Formula	Symmetry	Method	Result
orthorhombic AlCuMg	Amm2	r2SCAN	electrons per atom (filled shells, Cu 3d) 9.8; band centre from the Fermi level (filled shells, Cu 3d) -3.56 eV; electrons per atom (filled shells, Al 3p) 3.0; band centre from the Fermi level (filled shells, Al 3p) -3.70 eV
La3Y4S8	C2/m	r2SCAN	electrons per atom (filled shells, La 5d) 2.1; electrons per atom (filled shells, La 4f) 0.2; band centre from the Fermi level (filled shells, La 4f) -2.92 eV; electrons per atom (filled shells, Y 4d) 1.9; electrons per atom (filled shells, S 3p) 4.6; band centre from the Fermi level (filled shells, S 3p) -4.73 eV
tetragonal Ga<sub>2</sub>ZnPdCa	I-4m2	r2SCAN	electrons per atom (filled shells, Ga 4p) 2.8; band centre from the Fermi level (filled shells, Ga 4p) -2.65 eV
W2MoCoB3	Cmcm	r2SCAN	electrons per atom (filled shells, W 5d) 4.9; band centre from the Fermi level (filled shells, W 5d) -3.95 eV; electrons per atom (filled shells, Mo 4d) 5.2; band centre from the Fermi level (filled shells, Mo 4d) -3.87 eV; electrons per atom (filled shells, Co 3d) 7.9; band centre from the Fermi level (filled shells, Co 3d) -2.44 eV
tetragonal Zn<sub>4</sub>Pt<sub>2</sub>Pd	I4/mmm	r2SCAN	electrons per atom (filled shells, Pd 4d) 9.6; band centre from the Fermi level (filled shells, Pd 4d) -3.36 eV; electrons per atom (filled shells, Pt 5d) 9.3; band centre from the Fermi level (filled shells, Pt 5d) -3.80 eV; electrons per atom (filled shells, Zn 3d) 10; band centre from the Fermi level (filled shells, Zn 3d) -7.56 eV
rhombohedral Au<sub>2</sub>PdNiBa<sub>6</sub>	R3	r2SCAN	electrons per atom (filled shells, Ba 5p) 6.0; band centre from the Fermi level (filled shells, Ba 5p) -14.22 eV; electrons per atom (filled shells, Ni 3d) 9.2; band centre from the Fermi level (filled shells, Ni 3d) -1.19 eV; electrons per atom (filled shells, Pd 4d) 9.7; band centre from the Fermi level (filled shells, Pd 4d) -2.70 eV
orthorhombic BiYbGeO<sub>5</sub>	Pbca	r2SCAN	electrons per atom (filled shells, Bi 6p) 1.4; band centre from the valence band top (filled shells, Bi 6p) -3.35 eV; electrons per atom (filled shells, Ge 4s) 0.5; band centre from the valence band top (filled shells, Ge 4s) -6.90 eV; electrons per atom (filled shells, Ge 4p) 1.0; band centre from the valence band top (filled shells, Ge 4p) -4.09 eV
Ti2RhIr5	Amm2	r2SCAN	electrons per atom (filled shells, Ti 3d) 2.8; band centre from the Fermi level (filled shells, Ti 3d) -2.51 eV; electrons per atom (filled shells, Rh 4d) 8.2; band centre from the Fermi level (filled shells, Rh 4d) -3.02 eV; electrons per atom (filled shells, Ir 5d) 7.9; band centre from the Fermi level (filled shells, Ir 5d) -3.35 eV
cubic Nb<sub>3</sub>GaBa<sub>4</sub>O<sub>12</sub>	Im-3m	r2SCAN	electrons per atom (filled shells, Nb 4d) 2.8; band centre from the Fermi level (filled shells, Nb 4d) -5.60 eV; electrons per atom (filled shells, O 2p) 5.0; band centre from the Fermi level (filled shells, O 2p) -5.19 eV
tetragonal Cd<sub>4</sub>MgSe<sub>5</sub>	I-4	r²SCAN+rVV10	electrons per atom (filled shells, Cd 4d) 10; band centre from the valence band top (filled shells, Cd 4d) -7.70 eV; electrons per atom (filled shells, Se 4p) 5.2; band centre from the valence band top (filled shells, Se 4p) -1.85 eV
tetragonal MnCdLiCl<sub>6</sub>	P4<sub>2</sub>nm	r²SCAN+U	electrons per atom (filled shells, Cd 4d) 10; band centre from the valence band top (filled shells, Cd 4d) -6.85 eV; electrons per atom (filled shells, Mn 3d) 5.0; band centre from the valence band top (filled shells, Mn 3d) -3.63 eV; electrons per atom (filled shells, Cl 3p) 5.6; band centre from the valence band top (filled shells, Cl 3p) -1.78 eV
hexagonal Sn<sub>4</sub>Mg<sub>6</sub>Ba	P-6m2	r2SCAN	electrons per atom (filled shells, Ba 5p) 6.0; band centre from the Fermi level (filled shells, Ba 5p) -14.34 eV; electrons per atom (filled shells, Sn 5s) 1.7; band centre from the Fermi level (filled shells, Sn 5s) -7.68 eV; electrons per atom (filled shells, Sn 5p) 4.1; band centre from the Fermi level (filled shells, Sn 5p) -2.58 eV
YCoAl	Pnma	r2SCAN	electrons per atom (filled shells, Y 4d) 2.2; band centre from the Fermi level (filled shells, Y 4d) -1.96 eV; electrons per atom (filled shells, Co 3d) 7.9; band centre from the Fermi level (filled shells, Co 3d) -1.84 eV; electrons per atom (filled shells, Al 3p) 2.4; band centre from the Fermi level (filled shells, Al 3p) -2.24 eV
Ni3C	P6322	r2SCAN	electrons per atom (filled shells, Ni 3d) 8.7; band centre from the Fermi level (filled shells, Ni 3d) -2.12 eV; electrons per atom (filled shells, C 2p) 3.5; band centre from the Fermi level (filled shells, C 2p) -6.01 eV
trigonal Zn<sub>2</sub>Pt<sub>2</sub>CaSr	P-3m1	r2SCAN	electrons per atom (filled shells, Pt 5d) 9.5; band centre from the Fermi level (filled shells, Pt 5d) -3.01 eV; electrons per atom (filled shells, Zn 3d) 10; band centre from the Fermi level (filled shells, Zn 3d) -7.44 eV
Rb3Np2PuTe6	P-31m	r²SCAN+rVV10	electrons per atom (filled shells, Rb 4p) 6.0; band centre from the valence band top (filled shells, Rb 4p) -11.74 eV; electrons per atom (filled shells, Np 6d) 1.9; electrons per atom (filled shells, Np 5f) 4.2; band centre from the valence band top (filled shells, Np 5f) -0.57 eV; electrons per atom (filled shells, Pu 6d) 2.1